First-principles data

BEEF-vdW, on RPBE's structures gives the (11-21) surface of Fe2P-type Pt2Ge an adsorption energy of O by BEEF-vdW of 1.32 eV, an adsorption energy of CO by BEEF-vdW of -1.48 eV and an adsorption energy of O less that of CO by BEEF-vdW of 2.80 eV.
BEEF-vdW, on RPBE's structures predicts that the (211) surface of Hf2Si (I4/mcm) has an adsorption energy of O by BEEF-vdW of -3.30 eV.
BEEF-vdW, on RPBE's structures predicts that the (112) surface of intermetallic MnFeGa2 (I4/mmm) (slab: large) has an adsorption energy of O by BEEF-vdW of -0.26 eV.
BEEF-vdW, on RPBE's structures predicts that the (110) surface of Heusler InPd2Lu (Fm-3m) has an adsorption energy of O by BEEF-vdW of -1.10 eV, an adsorption energy of OOH by BEEF-vdW of 1.89 eV and an adsorption energy of O less that of OOH by BEEF-vdW of -2.99 eV.
BEEF-vdW, on RPBE's structures predicts that the (110) surface of cobalt aluminum germanide (Co2AlGe) (Fm-3m) has an adsorption energy of O by BEEF-vdW of -0.49 eV.
BEEF-vdW, on RPBE's structures predicts that the (110) surface of intermetallic MnCo5Ga4 (P4/mmm) has an adsorption energy of O by BEEF-vdW of -0.72 eV.
BEEF-vdW, on RPBE's structures gives the (310) surface of lanthanum palladium selenide (La5PdSe4) (I4/m) (slab: large) an adsorption energy of O by BEEF-vdW of -1.92 eV, an adsorption energy of CO by BEEF-vdW of -1.26 eV and an adsorption energy of O less that of CO by BEEF-vdW of -0.66 eV.
BEEF-vdW, on RPBE's structures predicts that the (211) surface of calcium palladium silicide (CaPd4Si2) (P42/mnm) (slab: large) has an adsorption energy of O by BEEF-vdW of -1.40 eV.
BEEF-vdW, on RPBE's structures gives the (110) surface of MnCo5Al4 (P4/mmm) an adsorption energy of O by BEEF-vdW of -0.84 eV.
BEEF-vdW, on RPBE's structures gives the (110) surface of ε-Ti2N (P42/mnm) an adsorption energy of O by BEEF-vdW of -3.24 eV.
BEEF-vdW, on RPBE's structures gives the (111) surface of Co2AlB2 (Cmmm) an adsorption energy of O by BEEF-vdW of -1.12 eV.
BEEF-vdW, on RPBE's structures gives the (10-14) surface of CaNbN2 (R-3m) an adsorption energy of O by BEEF-vdW of -0.60 eV.
BEEF-vdW, on RPBE's structures gives the (111) surface of L12 PtFe3 (Pm-3m) an adsorption energy of O by BEEF-vdW of -0.81 eV.
BEEF-vdW, on RPBE's structures gives the (130) surface of ScTi4N6 (Cmcm) an adsorption energy of O by BEEF-vdW of -0.15 eV.
BEEF-vdW, on RPBE's structures predicts that the (21-31) surface of ZrTe (P-6m2) has an adsorption energy of O by BEEF-vdW of -2.88 eV.
BEEF-vdW, on RPBE's structures gives the (311) surface of C15 YIr2 (Fd-3m) an adsorption energy of O by BEEF-vdW of -2.03 eV, an adsorption energy of CO by BEEF-vdW of -2.52 eV and an adsorption energy of O less that of CO by BEEF-vdW of 0.50 eV.
BEEF-vdW, on RPBE's structures gives the (221) surface of Ti8C3N2 (C2/m) an adsorption energy of O by BEEF-vdW of -3.72 eV.
BEEF-vdW, on RPBE's structures predicts that the (10-17) surface of tantalum chromium carbide (Ta2Cr2C3) (R-3m) (slab: large) has an adsorption energy of O by BEEF-vdW of -1.42 eV.
BEEF-vdW, on RPBE's structures gives the (111) surface of Sc4Si2N (Pbam) (slab: large) an adsorption energy of O by BEEF-vdW of -3.06 eV.
BEEF-vdW, on RPBE's structures predicts that the (11-20) surface of Fe4RhGa2 (R-3m) has an adsorption energy of O by BEEF-vdW of -0.78 eV.
BEEF-vdW, on RPBE's structures predicts that the (100) surface of C15 Ir2Th has an adsorption energy of O by BEEF-vdW of -2.22 eV, an adsorption energy of CO by BEEF-vdW of -2.70 eV and an adsorption energy of O less that of CO by BEEF-vdW of 0.48 eV.
BEEF-vdW, on RPBE's structures predicts that the (0001) surface of iron cobalt germanide (Fe6CoGe) (R-3m) has an adsorption energy of O by BEEF-vdW of -0.43 eV.
BEEF-vdW, on RPBE's structures gives the (001) surface of intermetallic YZrSn (P4/nmm) (slab: large) an adsorption energy of O by BEEF-vdW of -1.239 eV.
BEEF-vdW, on RPBE's structures predicts that the (0001) surface of NiTe (R-3m) has an adsorption energy of O by BEEF-vdW of 2.42 eV, an adsorption energy of OOH by BEEF-vdW of 4.00 eV and an adsorption energy of O less that of OOH by BEEF-vdW of -1.58 eV.